{"compound": "baddeleyite (ZrO2)", "system": "hydrogen interstitial defect paired with a niobium substitutional on zirconium (H(i)–Nb(Zr)), charge +1, spin 1/2, about C1 symmetry, nucleus: Zr with 7 O at 2.05 to 2.26 Å, 3.41 Å from the atom with the most spin", "method": "hybrid DFT (HSE06)", "remark": "hardly checked against measurements for such a metal; the isotropic part is numerically unsure by about 3 MHz; the isotropic part lacks core polarization", "isotropic ⁹¹Zr hyperfine coupling a [MHz]": -10.7}